| Compound | Method | Shortest interfacial Si–W bond, adsorbate Si to surface W [angstrom] | r(Si–H) within the adsorbate [angstrom] |
|---|---|---|---|
| SiH adsorbed on W(110) | rev-vdW-DF2 | 2.47 | 1.50 |